r2SCAN ΔSCF on r2SCAN+rVV10 geometries run on adsorbate-free Ir(111), surface Ir atom (bonded to 9 Ir, and to Si of the adsorbate; 0.1 Å above the adsorbate-free surface's top heavy atom) beside intact adsorbed SiBr4, adsorbed at a surface density of 0.98 × 10¹⁴ per cm² (remark: its lab check passed, but had no case like this; at best metastable, as a reacted form is lower) finished: Ir 4f7/2 core-level binding energy relative to EF (calibrated against one experimental peak) = 60.50 eV, EB(Ir 4f7/2) − EB(substrate Ir 4f7/2) = -0.31 eV, initial-state component of the Ir 4f7/2 binding energy shift with respect to the substrate line = -0.52 eV, Ir 4f7/2 XPS shift due to final-state effects, measured from the substrate's own peak = 0.21 eV
r²SCAN run on α-Al2O3, (N_O–N_O) defect complex, charge +1, C1 symmetry, atom: the other of the defect's two N, with 1 N and 3 Al as neighbours finished: on-site force constant along the stiffest axis (all other atoms fixed) = 30.3 eV/Å², on-site force constant along the intermediate principal axis (all other atoms fixed) = 20.8 eV/Å², self-force constant along the softest principal axis with the rest of the lattice frozen = 12.4 eV/Å²
PBEsol on r2SCAN+rVV10 geometries run on short-circuited Mo(110)/wurtzite Al0.67Sc0.33N(0001)/Mo(110) capacitor, 8 cation planes thick, ordered alloy with zigzag chains of the rarer cation, bcc Mo strained to fit the film, abrupt single-domain model, with Sc in place of all the outermost cations at its top interface (remark: not checked against measurements; carriers spilled into the film in r2SCAN+rVV10, so barriers and fields reflect a pinned band edge, not the interface) finished: up-minus-down polarization difference in n-type SBH, averaged over both electrodes = 0.90 eV
r2SCAN+rVV10 run on S monomer on the bare WC(0001) surface with W termination finished: nearest-neighbour distance to W at the saddle point for the most facile hop = 2.37 Å, saddle-point height over the outermost atom of the clean surface, lowest-energy hopping path = 1.81 Å, Bader charge at the transition state of the lowest-barrier hop = -0.91 e, unsigned Hirshfeld spin moment of the adatom in the transition state for the easiest hop = 0.00 Bohr magnetons
r²SCAN run on amorphous InGaZnO_x (In/Ga/Zn molar ratio 3/1/2), In atom (bonded to 6 O; 3.85 Å from the defect) at an O vacancy with one H 3.6 Å away (charge -1; as H on metal; the missing O was bonded to 3 In and 1 Ga; the metals nearest to the vacant site are Zn at 1.5 Å, Ga at 1.6 Å, In at 2.5 Å, Zn at 2.8 Å and Zn at 3.5 Å) (remark: not checked against measurements; a learned potential made the glass; it may ionize in a larger cell; metals trap two of the electrons, and in HSE06 such forms are almost never as stable as charge +1; without the cell's charged background, about 0.2 eV higher per unit of positive charge; with the core hole its sign may differ) finished: initial-state In 1s binding energy relative to the average for indium in the defect-free film = -0.41 eV, initial-state indium 1s core-electron binding energy minus that of the same atom without the defect = -0.12 eV
r2SCAN on r2SCAN+rVV10 geometries run on bare Pd(111), O atom (in OH; bonded to H, and to 3 Pd of the surface) of the adsorbed product of the step H2O → OH* + H* (H2O dissociates at a bond to H), coverage 0.95 per nm² (remark: the product may have lower forms) finished: Bader atomic charge q(O) in the electronic ground state = -1.13 e, final-state Bader charge of O, including the core-hole charge = -0.81 e, increase in the adsorbate's Bader electron population with the core hole (an overestimate of the charge transfer) = 0.53
harmonic transition-state theory on r2SCAN+rVV10//rev-vdW-DF2 run on SiHCl3* dissociation to SiHCl2* + Cl* on the (110) face of Si-terminated Mo3Si carrying 3.7 PF3 per nm², slab area 1.35 × 10⁻¹⁴ cm² per cell (remark: the same calculation in rev-vdW-DF2 missed its lab check on clean surfaces' barriers; a lower path, on which other bonds change too, may exist) finished: log10(k1/s⁻¹), forward step, T = 200 °C = 3.9, log10(k1/s⁻¹), forward step, T = 300 °C = 5.2, log10(k1/s⁻¹), forward step, T = 400 °C = 6.2, log10 of the reverse rate constant in s⁻¹ at 300 °C, per site at unit coverages = 1.9
ωB97M-V//ωB97X-D3(BJ) run on gas-phase dissociative ionization e⁻ + Ti(SiH3)(NMe2)3 → Ti(NMe2)3⁺ + SiH3 + 2 e⁻ (remark: not checked against measurements) finished: thermochemical threshold at 0 K = 8.15 eV
HSE06-D3(BJ)//r2SCAN+rVV10 run on S-deficient monolayer MoS2 lacking one in 16 of the top-layer S atoms, etch step COF2(g) → COF (near the surface, with no covalent bond to it) + F (on 3 Mo) (COF2 breaking its C-F bond), simulation box with 1.40 nm² in-plane area (remark: not checked against measurements; its electronic state is in doubt) finished: E(TS) − E(adsorbed reactants) = 2.07 eV, transition-state energy minus the sum of the isolated reactant energies = 1.80 eV, ΔE‡_rev = 0.50 eV, ΔE‡_overall (maximum of Ej − Ei with state j after state i) = 2.07 eV
r²SCAN run on Ti at the coincidence interface of Ir(111) with N-terminated wurtzite AlN(000-1), most stable interstitial site, one solute atom per 0.77 nm², matched at 4:3 surface cells, rotated by 30°, AlN strained by 1% and 1% (remark: not checked against measurements; an idealized interface, with no sites tried inside the AlN) finished: E_seg vs. substitutional solute in bulk Ir (E_seg < 0: segregation favored) = -0.40 eV
r2SCAN+rVV10//rev-vdW-DF2 run on AlI adsorbed on Al/Rh-terminated RhAl(110) precovered with 6.9 Cl per nm², 1.01 nm² cell (remark: the same calculation in rev-vdW-DF2 missed its lab check on clean surfaces; an adsorbed state may be short-lived) finished: adsorption energy ΔE_ads (exothermic negative) = -3.69 eV, E_ads − E_ads(clean surface), positive if weaker = -0.07 eV
transition-state theory on RPBE//r2SCAN+rVV10 run on H-covered GaN(000-1), reaction InCH3(g) + H* → InH(CH3)* (insertion in a surface bond) at a surface N atom, H on three top atoms in four, 1.05 nm² cell (remark: not checked against measurements) finished: log₁₀ of the rate of crossing the barrier from the gas, per free site, in s⁻¹, at p = 1 Torr and T = 700 °C = -3.3, log₁₀ of the rate of crossing the barrier from the gas, per free site, in s⁻¹, at p = 1 Torr and T = 900 °C = -2.3, log₁₀ of the rate of crossing the barrier from the gas, per free site, in s⁻¹, at p = 1 Torr and T = 1100 °C = -1.5, log₁₀ of the first-order rate constant for reaction from the adsorbed state, in s⁻¹, at 700 °C = 6.0, log₁₀ of the first-order rate constant for reaction from the adsorbed state, in s⁻¹, at 900 °C = 7.3
RPBE ΔSCF on r2SCAN+rVV10 geometries run on adsorbate-free Cu(100), O atom (bonded to H and C, and to Cu of the surface; donating an H bond to O) of intact adsorbed hexafluoroacetylacetone (enol), adsorbed at a surface density of 0.99 × 10¹⁴ per cm² (remark: its lab check passed, but had no case like this) finished: O 1s core-level binding energy relative to EF (calibrated against one experimental peak) = 532.44 eV
rev-vdW-DF2 run on the reaction Pt(acac)2(g) → Pt(s) + 3 C2H2(g) + 4 CO(g) + 4 H2(g), acac: acetylacetonate (remark: this method missed its lab check, putting depositions too far uphill) finished: electronic contribution to the reaction energy = 12.26 eV, free energy change of the reaction at 200 °C, 1 bar of each gas = 3.79 eV, free energy change of the reaction at 300 °C, 1 bar of each gas = 2.31 eV, free energy change of the reaction at 400 °C, 1 bar of each gas = 0.83 eV
HSE06 on r2SCAN geometries run on a-In2O3, O atom (bonded to 4 In; 2.78 Å from the defect) at an O vacancy with one H 2.6 Å away (charge -1; as H on metal; the missing O was bonded to 4 In; the metals nearest to the vacant site are In at 1.8 Å, In at 2.1 Å, In at 2.3 Å, In at 3.0 Å and In at 3.9 Å) (remark: such values missed their lab check; a learned potential made the glass; it may ionize in a larger cell; metals trap two of the electrons, and in HSE06 such forms are almost never as stable as charge +1) finished: oxygen-17 quadrupolar coupling C_Q = 3.35 MHz
r²SCAN run on H_i point defect near the interface of a-ZrO2 on a-Al2O3, 0.3 Å inside a-Al2O3 from interface 2, coordinated by 1 O (q = +1) or 2 Zr (q = -1), EF = EV of a-ZrO2, H2 molecule reference (remark: one site in one model; not checked against measurements) finished: defect formation energy in charge state -1 = 3.42 eV